Simulation summary

amorphous InGaZnO4 with 6.9 OH/nm², band of the O-H stretch of weakly hydrogen-bonded OH bonded to Ga (one mode per cell) at the reacting site after the step O-HfCl3* + H2O → O-HfCl2(OH)* + HCl (earlier: HfCl4 binds at O-H and loses Cl as HCl), cell area 1.2 nm²
functional: r²SCAN+rVV10
remark: such values missed their lab check in r2SCAN+rVV10; one small patch, and a learned potential made the glass; other bonds also changed, which the equation doesn't show; the product may have lower forms
harmonic normal-mode frequency: 3697 cm-1
harmonic frequency ω of the deuterated analog (D for H): 2691 cm-1

monoclinic HfO2 (P21/c) alloyed with Ba and W at 3.12% and 3.12% of the metal sites, respectively, σ = 0, single SQS configuration, Hf30BaWO64
functional: r2SCAN
remark: not checked against measurements
computed band-gap energy (counting any defect levels): 2.33 eV

tantalum nitride Ta2N (space group No. 162), vacancy-mediated calcium diffusion, substitutional on the Ta site, paired with V_Ta
functional: optB86b-vdW on r²SCAN geometries
remark: not checked against measurements
vacancy–solute binding energy, positive for attraction: 0.23 eV

diffusion of the B interstitial or interstitialcy along the Σ5 (210)[001] symmetric tilt grain boundary in diamond-cubic Si, charge +1
functional: HSE06
remark: not checked against measurements; no finite-size charge correction
migration energy barrier in the [001] direction: 1.00 eV
migration energy barrier in the [1-20] direction: 1.11 eV
excess migration barrier over bulk for the easiest direction: 0.24 eV

amorphous Al2O3 on the (-201) surface of β-Ga2O3, Ga atom (bonded to 3 O at 1.88 to 2.08 Å and 1 Ga at 2.61 Å; 1.5 Å from the defect's centre; 0.7 Å into the β-Ga2O3 from the interface) at an O vacancy (charge 0; 0.8 Å into the β-Ga2O3 from the interface) in a stack
functional: r²SCAN ΔSCF on HSE06 geometries
remark: atoms' shifts narrowly missed their lab check; one small model of the interface; the glass has partly ordered
XPS binding-energy shift of Ga 2p from the same atom's defect-free value: -0.86 eV

the reaction CH2CH* → CH2* + CH* on Mo/Si-terminated tetragonal MoSi2(110)
functional: rev-vdW-DF2
C–C separation in the transition state of the bond undergoing scission: 1.97 angstrom
magnitude of the imaginary vibrational wavenumber at the saddle point, slab kept rigid: 499 cm-1
net Bader charge of the adsorbate at the transition state: -1.84 e
ZPE correction to the forward barrier: -0.08 eV

amorphous In-Ga-Zn oxide (In:Ga:Zn = 10:1:1), O vacancy (charge +2)
functional: r2SCAN
remark: not checked against measurements; a learned potential made the glass; with the core hole its sign may differ; some sites aren't minima in HSE06; some sites include a lasting rearrangement of the glass
initial-state O 1s ΔBE scatter (1σ) among 33 sites, each averaged over O within 4 Å of the defect, relative to the same atoms without the defect: 0.11 eV

gaseous SiH2(py), name: dihydrido(pyridine)silicon
functional: binary-encounter-Bethe (BEB) theory on G0W0 levels//ωB97X-D3(BJ)
remark: not checked against measurements
electron ionization (EI) cross-section peak energy: 66 eV

amorphous In-Ga-Zn-O (In:Ga:Zn = 4:1:1), Ga atom (bonded to 4 O; 2.85 Å from the defect) at interstitial H (charge +1; as a hydroxyl; nearest metals Zn at 2.4 Å, Zn at 2.5 Å, In at 2.6 Å, Ga at 2.6 Å and Ga at 2.8 Å)
functional: r2SCAN
remark: such values missed their lab check; a learned potential made the glass; the sign means little, as η is near 1
gallium-71 quadrupolar coupling C_Q: 11.3 MHz
electric-field-gradient (EFG) asymmetry η: 0.93

α-quartz SiO2, Zr_Si-C_Si associate, charge +1, spin 1/2, about C1 symmetry, nucleus: Zr with 4 O at 1.90 to 2.07 Å, part of the defect, 2.98 Å from the atom with the most spin
functional: HSE06
⁹¹Zr quadrupole coupling constant C_Q: 30.9 MHz
EFG asymmetry (V_xx − V_yy)/V_zz: 0.31
spin-up minus spin-down electron count in the atom's Voronoi cell: -0.001 electrons

Mo(acac)3 adsorbed on Mo(110) precovered with 1.1 acac per nm², 1.75 nm² cell, acac: acetylacetonate
functional: RPBE//rev-vdW-DF2
remark: the same calculation in rev-vdW-DF2 missed its lab check on clean surfaces; the layer rearranges into a higher form than its reference, and a lower one may exist; the search may have missed a lower arrangement of the layer
adsorption energy (negative values indicate binding): -0.48 eV
shift in adsorption energy vs. the clean surface (positive if weaker): 1.51 eV

beta-Ga2O3, Cl_O-Be_Ga associate, ground-state configuration in each charge state
functional: HSE06
remark: the supercell may bias an open shell's anisotropy; not checked against measurements
lowest of the three principal elastic dipole components, charge +1, Fermi level pinned to the VBM (positive = lattice dilation): 1.3 eV
elastic dipole P_mid (intermediate eigenvalue, positive for outward expansion of the crystal), charge +1, E_F = VBM: 3.1 eV
P_1 in the +1 charge state for E_F = E_v (elastic dipole principal values ordered P_1 ≥ P_2 ≥ P_3, positive for dilatation of the crystal): 6.7 eV

bare NiSi(010), in the setting Pnma, whose b is the shortest axis, C atom (bonded to 3 H and C; one of 9 alike) of intact adsorbed Ta(NtBu)(NEt2)3, coverage 0.44 per nm²
functional: r²SCAN on r²SCAN+rVV10 geometries
remark: the thin slab distorts; the surface is metastable, as it has a lower form
Bader effective charge of carbon in the ground state: -0.03 e
Q_Bader of C (final state, incl. core-hole charge): -1.11 e
extra electrons in the adsorbate's Bader volumes with the core hole relative to the ground state (overestimate of charge transfer): 0.37
spread of initial-state C 1s binding-energy shifts over like sites (maximum minus minimum): 0.48 eV

the gas-phase protolysis PtF6 + N2H4 → Pt(NH2NH)F5 + HF
functional: ωB97M-V//ωB97X-D3(BJ)
remark: this method missed its lab check on activation energies; strong spin-orbit coupling is left out
ΔH‡ (298 K, triplet path, vs. separated reactants): -201.2 kJ/mol

CH3OH* → CH3O* + H* on Ir(111) with 2.5 nm⁻² of preadsorbed N,N'-dimethylacetamidinate, 1.61 nm² cell, Me-amd: N,N'-dimethylacetamidinate
functional: RPBE//rev-vdW-DF2
remark: not checked against measurements
energy change of the surface reaction, each species adsorbed on its own: 0.70 eV

zinc blende Si0.5Ge0.5, O_i-F_i associate, an ordered alloy, charge 0, spin 1/2, about Cs symmetry, nucleus: Si with 4 Ge at 2.38 to 2.40 Å, 2.38 Å from the atom with the most spin
functional: DD-PBE0 on HSE06 geometries
remark: this charge is never the stable one; sensitive to the k-mesh
spin-up minus spin-down electron count in the atom's Voronoi cell: 0.048 electrons

the reaction CCO* → CO* + C* on Al/Ru-terminated RuAl(110)
functional: rev-vdW-DF2
remark: not checked against measurements
energy change of the surface reaction, each species adsorbed on its own: -1.13 eV

reaction Ti(N(CH3)2)2Cl2* → Ti(N(CH3)2)Cl2* + N(CH3)2* on Al-terminated γ-TiAl(110) precovered with 3.7 CH3CH(CH2)CH3 per nm², surface cell area 1.37 nm²
functional: RPBE//rev-vdW-DF2
remark: the surface itself rearranges; the layer rearranges into a higher form than its reference, and a lower one may exist; may include a further rebuilding of the surface; the reactant is unbound in this method, so this means little
barrier height from the adsorbed reactant to the transition state: 4.79 eV

initially bare β-Si3N4(10-10), then modified (added HF: 0.8 per nm²), recoil ejection of NH from the surface, 1.32 nm² cell, 0 K, one simulation of a 9.198 eV kick along the outward normal to the whole NH unit, which is anchored by 2 N-Si bonds and whose N sits 2.06 Å below the top atom
functional: r²SCAN molecular dynamics
largest slab-atom displacement at the moment the ejected NH comes clear: 0.33 angstrom

amorphous indium zinc oxide with an atomic In:Zn ratio of 1:2, Zn atom (neighbours O at 2.02, 2.06, 2.08 and 2.31 Å; H at 1.65 Å; nearest metal Zn at 3.02 Å; 1.65 Å from the defect) at interstitial H (charge -1; as H on metal; nearest metals Zn at 1.7 Å, Zn at 1.8 Å, In at 2.9 Å, Zn at 3.0 Å and Zn at 3.2 Å)
functional: r²SCAN ΔSCF
remark: not checked against measurements; a learned potential made the glass; usually not the lowest form at this charge; without the cell's charged background, about 0.2 eV higher per unit of positive charge
Zn 2p binding energy relative to the average for zinc in the defect-free film: -0.03 eV

amorphous In-Ga-Zn-O (In:Ga:Zn = 3:2:1), O atom (bonded to 1 Ga and 2 Zn; to 1 Ga and 3 Zn without the defect; 2.61 Å from the defect) at interstitial H (charge -1; as H on metal; nearest metals Zn at 1.6 Å, In at 1.9 Å, In at 2.8 Å, Ga at 3.1 Å and In at 3.4 Å)
functional: LAK on r²SCAN geometries
remark: such values missed their lab check; a learned potential made the glass; usually not the lowest form at this charge; includes a lasting rearrangement of the glass
nuclear quadrupole coupling constant C_Q of ¹⁷O: 3.76 MHz

tetragonal BaTiO3 (space group No. 99), Rh_Ba center
functional: r2SCAN
remark: the perfect host is probably unstable at 0 K
d_min(Rh–O), q = +3: 1.92 angstrom
distance of the Rh atom from the lattice site, charge +3: 1.04 angstrom
d_min(Rh–O), q = +2: 1.91 angstrom
distance of the Rh atom from the lattice site, charge +2: 1.02 angstrom
d_min(Rh–O), q = +1: 1.92 angstrom
distance of the Rh atom from the lattice site, charge +1: 1.01 angstrom

a (110) superlattice of perovskite SrZrO3 and BaZrO3, 1 and 1 cation planes in turn, stress-free, space group P42/nmc
functional: PBEsol
remark: not checked against measurements; its symmetry isn't settled; a negative frequency is imaginary
lowest Γ-point optical phonon frequency (40-atom cell, no LO-TO splitting): -9 cm-1
Gamma-point frequency of the top optical branch (40-atom cell, nonanalytic term omitted): 780 cm-1

otherwise hydrogen-terminated Ge(110) surface, reaction Cl* + H* → HCl(g) (recombinative desorption) at two top atoms that face each other across a trough (Ge-Cl and Sn-H), 1.36 nm² surface cell
functional: r²SCAN+rVV10
remark: not checked against measurements
reaction energy ΔE_r to the isolated products: 2.06 eV

wurtzite BeO (space group No. 186), K_i center
functional: HSE06
remark: a lower state may be missing; the carriers may be the host's own; a further charge may be stable; this method missed its lab check
highest stable charge q: 1 e
lowest stable defect charge state: 0.00 e

CuInP2S6-type monolayer of AgScP2S6, paraelectric phase, on the ferroelectric lattice
functional: r²SCAN+rVV10
remark: not checked against measurements; it has no polar well
ΔE relative to the polar state: -0.01 meV per 10-atom cell

wurtzite GaN (space group P63mc), Cd on Ga's site next to P on N's site, charge 0, spin 1/2, about Cs symmetry, nucleus: Ga with 3 N at 1.92 to 1.94 Å and 1 P at 2.22 Å, 2.22 Å from the atom with the most spin, mean of 2 alike
functional: PBEsol on HSE06 geometries
e²qQ/h for ⁶⁹Ga: 9.57 MHz
spin-up minus spin-down electron count in the atom's Voronoi cell: 0.008 electrons

short-circuited Al(111)/wurtzite Al0.86B0.14N(0001)/Al(111) capacitor, 8 cation layers, ordered zigzag chains of the minority cation, mismatch taken up by straining the fcc Al, abrupt interfaces, no domain walls
functional: r²SCAN+rVV10
remark: this method missed its lab check; the electrode is strained by up to 5.2%; an electrode reconstructed; includes any change in the interface's bonding
ferroelectric modulation of the electron barrier height (polarisation away from minus towards the electrode): -0.04 eV
effective charge-screening length l_eff: -0.001 angstrom

vitreous Al2O3, one triplet O2 molecule
functional: transition-state theory on PBE0-D3(BJ) on r²SCAN+rVV10 geometries
remark: not checked against measurements; a learned potential made the glass; the search can miss sites where the gas takes an electron or reacts; for the intact gas, which may also react with the glass; uncertain by an order of magnitude or more; a real film may be far more permeable; in some cells the gas reacts beyond the saddle, or the gas is partly an ion, which semilocal DFT favours, or some of the gas's spin passes to the glass, or a lower path may be missing, or what the saddle joins is unconfirmed, or the barrier is only a lower bound for its path, or the top is approximate, as no saddle converged, or the gas only turns or shifts at the saddle
log10 permeability in mol/(m s Pa) at 25 °C (dilute-gas limit, median of 5 cells): -100.1
log10 permeability in mol/(m s Pa) at 200 °C (dilute-gas limit, median of 5 cells): -69.0
log10 permeability in mol/(m s Pa) at 400 °C (dilute-gas limit, median of 5 cells): -53.2

amorphous In-Ga-Zn-O (In:Ga:Zn = 1:2:1), O atom (bonded to 2 In and 2 Zn; 2.60 Å from the defect) at an O vacancy (charge 0; the missing O was bonded to 1 In and 2 Ga; nearest metals Ga at 1.5 Å, Ga at 1.8 Å, In at 2.9 Å, In at 2.9 Å and Zn at 3.2 Å)
functional: r2SCAN
remark: such values missed their lab check; a learned potential made the glass
nuclear quadrupole coupling constant C_Q of ¹⁷O: 2.62 MHz
electric-field-gradient (EFG) asymmetry η: 0.23

O vacancy occupied by one H in amorphous indium–gallium–tin–zinc oxide with In:Ga:Sn:Zn = 2:1:1:2, E_F = CBM, chemical-potential references ½O2, ½H2
functional: r2SCAN
remark: a learned potential made the glass; not checked against measurements
standard deviation of the site-dependent formation energy for the charge state q = +1: 0.44 eV

Zr in place of one Pd atom in the top plane of the Pd(100) surface
functional: BEEF-vdW on rescaled rev-vdW-DF2 geometries
remark: the same calculation in rev-vdW-DF2 missed its lab check on pure metals
substitutional formation energy E_form (Zr supplied by solid zirconium, Pd removed to solid palladium): -3.06 eV
segregation energy ΔE_seg referenced to a like site 3.9 Å beneath the surface (negative values favour this site): 0.83 eV